First-principles data

| crystal | space group | system | method | remark | result |
|---|---|---|---|---|---|
| tetragonal Ti-Fe-Ga compound TiFeGa | I4mm | - | r²SCAN | doubtful | elastic tensor component C12 92.77 GPa; elastic tensor component C13 96.18 GPa; elastic tensor component C33 212.6 GPa; elastic tensor component C44 81.15 GPa; maximum site-projected spin moment 2.103 μB; isotropic Poisson ratio (VRH) 0.267 |
| CrFe2Al | F-43m | - | r²SCAN | - | elastic tensor component C12 91.91 GPa; elastic tensor component C44 118.9 GPa; maximum site-projected spin moment 2.764 μB; isotropic Poisson ratio (VRH) 0.235; longitudinal wave velocity of the polycrystalline aggregate 5.896 km s⁻¹; polycrystalline transverse sound velocity 3.469 km s⁻¹ |
| tetragonal Mn-Pt-Zn compound MnPtZn2 | I4/mmm | at 3 GPa | PBEsol | - | elastic tensor component C12 118.7 GPa; elastic tensor component C13 157.5 GPa; elastic tensor component C33 188.1 GPa; elastic tensor component C44 108.3 GPa; maximum site-projected spin moment 3.469 μB; isotropic Poisson ratio (VRH) 0.331 |
| TiFePd2 | I4/mmm | - | r²SCAN | doubtful | elastic tensor component C12 160.8 GPa; elastic tensor component C13 129.9 GPa; elastic tensor component C33 278.9 GPa; elastic tensor component C44 97.39 GPa; maximum site-projected spin moment 3.051 μB; isotropic Poisson ratio (VRH) 0.305 |
| tetragonal Nb-Mn-Ni compound NbMnNi2 | I4/mmm | - | PBEsol | - | elastic tensor component C12 191.0 GPa; elastic tensor component C13 157.6 GPa; elastic tensor component C33 342.0 GPa; elastic tensor component C44 131.0 GPa; maximum site-projected spin moment 2.071 μB; isotropic Poisson ratio (VRH) 0.305 |
| tetragonal Hf-Cr-Ir compound Hf2CrIr | P4/mmm | - | r²SCAN | - | elastic tensor component C12 168.3 GPa; elastic tensor component C13 123.9 GPa; elastic tensor component C33 286.7 GPa; elastic tensor component C44 92.18 GPa; maximum site-projected spin moment 1.696 μB; isotropic Poisson ratio (VRH) 0.323 |
| full-Heusler Co2FeIn | - | - | r²SCAN | - | elastic tensor component C12 132.7 GPa; elastic tensor component C44 104.6 GPa; maximum site-projected spin moment 3.059 μB; isotropic Poisson ratio (VRH) 0.302; longitudinal wave velocity of the polycrystalline aggregate 5.338 km s⁻¹; polycrystalline transverse sound velocity 2.842 km s⁻¹ |
| LiMgPdSn-type CrFeCoGe | - | - | LDA | - | elastic tensor component C12 250.8 GPa; elastic tensor component C44 139.0 GPa; maximum site-projected spin moment 1.581 μB; E_MAE (easy axis > 0) 0.000 meV atom⁻¹; magnetocrystalline anisotropy energy density (positive for an easy axis) 0.000 MJ/m³; element-resolved orbital moment for the most magnetic element -0.007 μB |